DFT results

r2SCAN+rVV10 predicts that AgZn2AlSe4 (I-42m) has a calculated least direct gap of 1.67 eV.

HSE gives NaBe4P3 (No. 166) a calculated least direct gap of 2.69 eV, a density of 2.20 g/cm³ and an energy above competing phases of 27 meV/atom.